GeSi4C5 [I-4] | GFN1-xTB (tight binding) | volume: 11.5 Å³/atom
1T-tin(IV) sulfide, (0001) biaxial strain, ε = +2.4% | SevenNet-0+D3(BJ) (machine-learned potential) | volume: 23.2 Å³/atom
TiPd3Si3Ge [Pm] | TPSS | density of states within about 0.2 eV of the Fermi level: 0.510 states/eV per atom
Cd2Mg3S3Se2 [R3m] | DFT (r2SCAN) | hole mass (harmonic mean over directions): 0.612 m_e
rock salt tin(II) telluride, (110) biaxial strain, ε = -2% | DFT (PBEsol) | energy relative to the unstrained cell: 8.238 meV/atom | mean in-plane stress, positive in tension: -2.109 GPa
Ag$_2$Mn$_3$VO$_8$ [R-3m] | PET-OMat-S (machine-learned potential) (remark: without LO-TO splitting) | highest zone-center phonon frequency: 579 cm-1
Zr$_2$Nb$_3$C$_2$N$_3$ [Cm] | PET-OMAD-S (machine-learned potential) | volume: 11.3 Å³/atom
baddeleyite-type hafnia | DFT (PBEsol) | energy relative to the Pca21 structure: -21.44 meV/atom
HfNbC$_2$ [P4/mmm], (001) biaxial strain, ε = +4.5% | DFT (PBEsol) | lattice constant a: 3.345 Å | lattice constant c: 4.443 Å | density: 9.867 g/cm³ | mean distance to the nearest neighbour: 2.222 Å | shortest distance from Hf to its first shell of neighbours: 2.222 Å | longest distance from Hf to its first shell of neighbours: 2.365 Å
Mg$_2$OsH$_6$ [Fm-3m], (111) biaxial strain, ε = +1% | DFT (PBE) | calculated band gap: 3.32 eV
Sn3Ge [C2/m] | SevenNet-0 (machine-learned potential) (remark: doubtful: it relaxed to a cell whose proportions differ from the given one's by over 8%) | volume: 26.6 Å³/atom
Cd2SnCuO4 [P4mm] | PBE+D3 | density of states within about 0.2 eV of the Fermi level: 0.148 states/eV per atom